formula; theory; result
film of rhombohedral Sr2NBr(0001) on hexagonal MoTe2(0001); r²SCAN+rVV10 with HSE06 band edges; "valence band offset ΔE_v (positive if lower in MoTe2) -0.671 eV; conduction band offset ΔE_c (positive if lower in MoTe2) 0.999 eV"
film of cubic SrO(100) on cubic Si(100); r²SCAN+rVV10 with HSE06 band edges; "valence band offset ΔE_v (positive if lower in Si) -2.44 eV; conduction band offset ΔE_c (positive if lower in Si) 1.22 eV"
film of monoclinic Y2SiO5(11-1) on trigonal SrMg2Sb2(0001); r²SCAN+rVV10 with HSE06 band edges; "valence band offset ΔE_v (positive if lower in SrMg2Sb2) -4.03 eV; conduction band offset ΔE_c (positive if lower in SrMg2Sb2) 1.24 eV"
P4/nmm BaHBr(101) on F-43m AlAs(110); r²SCAN+rVV10 with HSE06 band edges; "valence band offset ΔE_v (positive if lower in AlAs) -2.15 eV; conduction band offset ΔE_c (positive if lower in AlAs) -0.0469 eV"
film of cubic BaF2(111) on cubic MgSe(100); r²SCAN+rVV10 with HSE06 band edges; "valence band offset ΔE_v (positive if lower in MgSe) -4.84 eV; conduction band offset ΔE_c (positive if lower in MgSe) 1.45 eV"
film of cubic GaP(110) on tetragonal ZnP2(001); r²SCAN+rVV10 with HSE06 band edges; "valence band offset ΔE_v (positive if lower in ZnP2) -0.0956 eV; conduction band offset ΔE_c (positive if lower in ZnP2) -0.00806 eV"
film of triclinic HfZrO4(001) [baddeleyite (001)] on tetragonal RuIn3(001), lattice match 3; r²SCAN+rVV10 with HSE06 band edges; "valence band offset ΔE_v (positive if lower in RuIn3) -3.98 eV; conduction band offset ΔE_c (positive if lower in RuIn3) 0.826 eV"
R-3m MgCN2(01-12) on Pm-3m CsHgF3(100); r²SCAN+rVV10 with HSE06 band edges; "valence band offset ΔE_v (positive if lower in CsHgF3) 1.73 eV; conduction band offset ΔE_c (positive if lower in CsHgF3) 4.43 eV"